crystal; case; functional; remark; result
B-doped wurtzite AlN with B on 8.33% of cation sites; single-domain, fully relaxed Al44B4N48 supercell, one special quasi-random structure; r2SCAN+rVV10; not checked against measurements; "piezoelectric constant e33 1.39 C/m²; piezoelectric constant e31 -0.54 C/m²; piezoelectric constant e15 -0.24 C/m²; piezoelectric constant e31,f of a clamped film -0.93 C/m²"
polar orthorhombic (Pca21) Hf0.5Zr0.5O2 with Be on 3.12% of the cation sites and compensating vacancies on 1.56% of the O sites; (111) film at +2% biaxial strain, one quasi-random Zr16Hf15BeO63 cell, single domain, axis 1 the long one and 3 along the polarization as counted from fluorite; r2SCAN+rVV10; not checked against measurements; "piezoelectric constant e33 -1.09 C/m²; piezoelectric constant e31 -1.75 C/m²; piezoelectric constant e32 -1.56 C/m²; piezoelectric constant e15 -0.12 C/m²; piezoelectric constant e24 0.88 C/m²"
Y-doped wurtzite Ga0.75Sc0.25N with Y on 8.33% of cation sites; single-domain, fully relaxed Ga32Sc12Y4N48 supercell, one special quasi-random structure; HSE06; not checked against measurements; "piezoelectric constant e33 1.87 C/m²; piezoelectric constant e31 -0.54 C/m²; piezoelectric constant e15 -0.27 C/m²; piezoelectric constant e31,f of a clamped film -1.52 C/m²"
polar Pca2₁ HfO2 containing Ba on 3.12% of cation sites together with compensating O-site vacancies on 1.56% of O sites; (111) film with εxx = εyy = +1% in the film plane, one quasirandom Hf31BaO63 supercell, monodomain, index 1 for the long axis, index 3 for the polarization direction relative to fluorite; r2SCAN; not checked against measurements; "piezoelectric constant e33 -1.32 C/m²; piezoelectric constant e31 -2.34 C/m²; piezoelectric constant e32 -1.70 C/m²; piezoelectric constant e15 -0.44 C/m²; piezoelectric constant e24 0.48 C/m²"
B-doped wurtzite AlN with B on 16.7% of cation sites; (0001) film, -3% biaxial strain, one Al40B8N48 SQS, single-domain; PBEsol; "not checked against measurements; linear only in small strains; functionals disagree widely"; piezoelectric constant e33 -0.77 C/m²
wurtzite GaN with 2.08% Li and 4.17% Zr on the cation sublattice; single-domain, fully relaxed Ga45Zr2LiN48 supercell, one special quasi-random structure; r2SCAN+rVV10; not checked against measurements; "piezoelectric constant e33 0.96 C/m²; piezoelectric constant e31 -0.46 C/m²; piezoelectric constant e15 -0.31 C/m²; piezoelectric constant e31,f of a clamped film -0.74 C/m²"
wurtzite Al0.67Sc0.33N with 4.17% Mg and 4.17% Si on the cation sublattice; single-domain, fully relaxed Al28Sc16Si2Mg2N48 supercell, one special quasi-random structure; PBEsol; not checked against measurements; "piezoelectric constant e33 2.62 C/m²; piezoelectric constant e31 -0.74 C/m²; piezoelectric constant e15 -0.26 C/m²; piezoelectric constant e31,f of a clamped film -2.63 C/m²"
Pca2₁ Hf0.5Zr0.5O2 with 12.5% C on the cation sites; 0 GPa, Hf14Zr14C4O64 quasirandom supercell, single configuration, single domain, 1-axis on the long axis, 3-axis on the polarization vector as defined from cubic fluorite; PBEsol; "not checked against measurements; functionals disagree widely"; piezoelectric constant e33 -0.86 C/m²
Pca21 Y:HfO2 (12.5% Y on the cation sublattice, 3.12% compensating V_O on the O sublattice, dopants filling adjacent (001) cation planes in sequence); fully relaxed Hf28Y4O62 supercell, single-domain, x_1 along the long axis and x_3 along P, with P referenced to fluorite; LDA; "not checked against measurements; a more distorted form of the stress-free polar phase is lower"; "piezoelectric constant e33 -1.20 C/m²; piezoelectric constant e31 -0.77 C/m²; piezoelectric constant e32 -0.99 C/m²; piezoelectric constant e15 0.02 C/m²; piezoelectric constant e24 0.65 C/m²"
polar orthorhombic (Pca21) ZrO2 with Gd on 6.25% of the cation sites, Ce on 3.12% of the cation sites and compensating vacancies on 1.56% of the O sites; stress-free, one quasi-random Zr29Gd2CeO63 cell, single domain, axis 1 the long one and 3 along the polarization as counted from fluorite; r2SCAN+rVV10; not checked against measurements; "piezoelectric constant e33 -1.51 C/m²; piezoelectric constant e31 -1.17 C/m²; piezoelectric constant e32 -1.81 C/m²; piezoelectric constant e15 -0.12 C/m²; piezoelectric constant e24 0.74 C/m²"
polar Pca2₁ Hf0.5Zr0.5O2 containing Mg on 3.12% of cation sites together with compensating O-site vacancies on 1.56% of O sites; (111) film with εxx = εyy = +3% in the film plane, one quasirandom Zr16Hf15MgO63 supercell, monodomain, index 1 for the long axis, index 3 for the polarization direction relative to fluorite; r2SCAN+rVV10; not checked against measurements; "piezoelectric constant e33 -1.32 C/m²; piezoelectric constant e31 -2.85 C/m²; piezoelectric constant e32 -2.00 C/m²; piezoelectric constant e15 -0.39 C/m²; piezoelectric constant e24 0.84 C/m²"
w-ZnO containing uncompensated V_O at 6.25% of the O sites; Zn48O45 periodic cell, no epitaxial constraint, relaxed lattice, free of domain walls; r2SCAN; not checked against measurements; "piezoelectric constant e33 1.12 C/m²; piezoelectric constant e31 -0.51 C/m²; piezoelectric constant e15 -0.39 C/m²; piezoelectric constant e31,f of a clamped film -1.04 C/m²"
polar orthorhombic (space group No. 29) HfO2 co-substituted with Y (6.25% of cation sites) and Si (3.12% of cation sites) plus compensating O-site vacancies (1.56% of O sites); 0 GPa, Hf29Y2SiO63 quasirandom supercell, single configuration, single domain, 1-axis on the long axis, 3-axis on the polarization vector as defined from cubic fluorite; r2SCAN+rVV10; not checked against measurements; "piezoelectric constant e33 -0.85 C/m²; piezoelectric constant e31 -0.89 C/m²; piezoelectric constant e32 -0.98 C/m²; piezoelectric constant e15 0.01 C/m²; piezoelectric constant e24 0.68 C/m²"
Y-doped wurtzite AlN with Y on 16.7% of cation sites; (0001) film, -3% biaxial strain, one Al40Y8N48 SQS, single-domain; r2SCAN+rVV10; not checked against measurements; "piezoelectric constant e33 1.16 C/m²; piezoelectric constant e31 -0.84 C/m²; piezoelectric constant e15 -0.67 C/m²; piezoelectric constant e31,f of a clamped film -1.26 C/m²"
polar orthorhombic (Pca21) HfO2 with La on 6.25% of the cation sites, Ce on 3.12% of the cation sites and compensating vacancies on 1.56% of the O sites; stress-free, one quasi-random Hf29La2CeO63 cell, single domain, axis 1 the long one and 3 along the polarization as counted from fluorite; LDA; not checked against measurements; "piezoelectric constant e33 -1.49 C/m²; piezoelectric constant e31 -0.97 C/m²; piezoelectric constant e32 -1.27 C/m²; piezoelectric constant e15 -0.10 C/m²; piezoelectric constant e24 0.70 C/m²"
polar orthorhombic (Pca21) HfO2 with Er on 6.25% of the cation sites and compensating vacancies on 1.56% of the O sites; (001) film at -2% biaxial strain, one quasi-random Hf30Er2O63 cell, single domain, axis 1 the long one and 3 along the polarization as counted from fluorite; LDA; not checked against measurements; "piezoelectric constant e33 -0.91 C/m²; piezoelectric constant e31 -0.50 C/m²; piezoelectric constant e32 -1.41 C/m²; piezoelectric constant e15 0.07 C/m²; piezoelectric constant e24 0.83 C/m²"
HfO2 in the polar orthorhombic Pca2_1 structure with Zr replacing 75% of the cations, the dopants filling adjacent (001) cation planes of the polar phase in turn; fully relaxed Zr24Hf8O64 supercell, single-domain, x_1 along the long axis and x_3 along P, with P referenced to fluorite; r2SCAN; not checked against measurements; "piezoelectric constant e33 -1.42 C/m²; piezoelectric constant e31 -1.90 C/m²; piezoelectric constant e32 -1.77 C/m²; piezoelectric constant e15 -0.30 C/m²; piezoelectric constant e24 0.71 C/m²"
wurtzite GaN with Be on 8.33% of the cation sites and Ge on 8.33% of the cation sites; stress-free, one quasi-random Ga40Be4Ge4N48 cell, single domain; r2SCAN; not checked against measurements; "piezoelectric constant e33 0.60 C/m²; piezoelectric constant e31 -0.37 C/m²; piezoelectric constant e15 -0.23 C/m²; piezoelectric constant e31,f of a clamped film -0.51 C/m²"
polar Pca2₁ Hf0.5Zr0.5O2 containing Sr on 9.38% of cation sites together with compensating O-site vacancies on 4.69% of O sites; 0 GPa, Zr15Hf14Sr3O61 quasirandom supercell, single configuration, single domain, 1-axis on the long axis, 3-axis on the polarization vector as defined from cubic fluorite; LDA; not checked against measurements; "piezoelectric constant e33 -1.21 C/m²; piezoelectric constant e31 0.38 C/m²; piezoelectric constant e32 -0.93 C/m²; piezoelectric constant e15 0.39 C/m²; piezoelectric constant e24 0.75 C/m²"
Lu-doped wurtzite AlN with Lu on 16.7% of cation sites; (0001) film, +1% biaxial strain, one Al40Lu8N48 SQS, single-domain; LDA; not checked against measurements; "piezoelectric constant e33 2.29 C/m²; piezoelectric constant e31 -0.73 C/m²; piezoelectric constant e15 -0.28 C/m²; piezoelectric constant e31,f of a clamped film -1.86 C/m²"
wurtzite GaN with 8.33% Zn and 8.33% Ge on the cation sublattice; single-domain, fully relaxed Ga40Zn4Ge4N48 supercell, one special quasi-random structure; r2SCAN; not checked against measurements; "piezoelectric constant e33 0.68 C/m²; piezoelectric constant e31 -0.41 C/m²; piezoelectric constant e15 -0.27 C/m²; piezoelectric constant e31,f of a clamped film -0.57 C/m²"
polar Pca2₁ HfO2 containing Al on 6.25% of cation sites together with compensating O-site vacancies on 1.56% of O sites; (111) film with εxx = εyy = -1% in the film plane, one quasirandom Hf30Al2O63 supercell, monodomain, index 1 for the long axis, index 3 for the polarization direction relative to fluorite; LDA; not checked against measurements; "piezoelectric constant e33 -1.52 C/m²; piezoelectric constant e31 -0.95 C/m²; piezoelectric constant e32 -1.57 C/m²; piezoelectric constant e15 -0.12 C/m²; piezoelectric constant e24 0.88 C/m²"
wz-Zn0.67Mg0.33O with Sn and compensating vacancies on 2.08% and 2.08% of the cation lattice sites, respectively; single-domain, fully relaxed Zn30Mg16SnO48 supercell, one special quasi-random structure; r2SCAN; "not checked against measurements; linear only in small strains; functionals disagree widely"; piezoelectric constant e33 1.91 C/m²
wz-Al0.75Sc0.25N with Hf and compensating vacancies on 6.25% and 2.08% of the cation lattice sites, respectively; (0001) film, +2% biaxial strain, one Al32Sc12Hf3N48 SQS, single-domain; PBEsol; "not checked against measurements; functionals disagree widely"; piezoelectric constant e33 4.13 C/m²